Calculations on the gas-phase abstraction Ru(CH2CHCHCH2)(PhEt) + OH → Ru(cyclo[C(CH2CH2)CHCHCHCHCH])(CH2CHCHCH2) + H2O (PhEt: ethylbenzene) with PW6B95-D3(BJ)//ωB97X-D3(BJ) (remark: the same calculation in ωB97M-V missed its lab check on activation energies) yield a doublet TS enthalpy relative to isolated reactants (T = 298 K) of -25.4 kJ mol⁻¹.
With PW6B95-D3(BJ)//ωB97X-D3(BJ), we obtain for the gas-phase reaction Si(CH3)3(NHSi(CH3)3) + Si(NH2)4 → Si(CH3)3(NHSi(NH2)3) + Si(CH3)3(NH2) (second reactant: a molecular model of an amino group; surface modeled: silicon nitride) (remark: not checked against measurements) a singlet TS enthalpy relative to isolated reactants (T = 298 K) of 158.1 kJ mol⁻¹.